{"compound": "Al2AmCmO6", "space_group": "No. 44", "method": "HSE06", "calculated energy gap [eV]": 2.75}
{"compound": "NpGeBr6", "space_group": "No. 12", "method": "HSE06", "calculated energy gap [eV]": 1.96}
{"compound": "MgV4O8F4", "space_group": "No. 1", "method": "HSE06", "calculated energy gap [eV]": 2.43}
{"compound": "VCrMnGe", "space_group": "No. 216", "method": "HSE06", "calculated energy gap [eV]": 0.00}